Simulation summary

SrCl$_2$ (110)/CuGaSe$_2$ (110), fit 2 / r2SCAN+rVV10 / ideal work of separation: 0.299 J/m2 / shortest film–substrate distance: 2.26 Å / interface dipole potential: -1.28 eV
BiOCl (001)/BiOBr (001) / r2SCAN+rVV10 / ideal work of separation: 0.380 J/m2 / shortest film–substrate distance: 3.64 Å / interface dipole potential: 0.0913 eV
SrTiO$_3$ (100)/Ba$_3$TiS$_5$ (001) / r2SCAN+rVV10 / ideal work of separation: 1.12 J/m2 / shortest film–substrate distance: 2.21 Å / interface dipole potential: 0.706 eV
PbF$_4$ (001)/TiO$_2$ (100) [P4$_2$/mnm] / r2SCAN+rVV10 / ideal work of separation: 1.03 J/m2 / shortest film–substrate distance: 1.90 Å / interface dipole potential: 2.06 eV
BiOBr (001)/SrTiO$_3$ (100) / r2SCAN+rVV10 / ideal work of separation: 0.449 J/m2 / shortest film–substrate distance: 2.94 Å / interface dipole potential: -0.807 eV
Ta$_2$C (01-11)/AlSb (110) / r2SCAN+rVV10 (remark: this method failed a lab check: work of separation) / ideal work of separation: 1.90 J/m2
Ni$_3$Si (111)/GaS (0001) / r2SCAN+rVV10 (remark: this method failed a lab check: work of separation) / ideal work of separation: 0.600 J/m2
InN (10-10)/Cu$_2$O (111) / r2SCAN+rVV10 / ideal work of separation: 1.75 J/m2 / shortest film–substrate distance: 1.91 Å / interface dipole potential: -0.0751 eV